Simulation summary

[r2SCAN with spin–orbit coupling] rhombohedral Sb2Se3, electrons (remark: The undoped crystal's own electrons and holes change the coefficient by 10 μV/K or more up to 10¹⁸ per cm³ at 300 K, up to 10¹⁹ at 600 K and up to 10¹⁹ at 900 K, and the second set's often at heavier doping and lower temperature too. Those values, of which some even have their sign reversed, hang on the gap, and on giving electrons and holes the same relaxation time. r2SCAN usually makes a gap too narrow. HSE06 gives these bands a gap of 0.19 eV): maximum power factor per unit relaxation time (PF/τ) for Seebeck magnitudes ≥ 100 μV/K at room temperature = 1.5 ×10¹⁰ W/(m K² s), maximum power factor per unit relaxation time (PF/τ) for Seebeck magnitudes ≥ 100 μV/K at 600 K = 10 ×10¹⁰ W/(m K² s)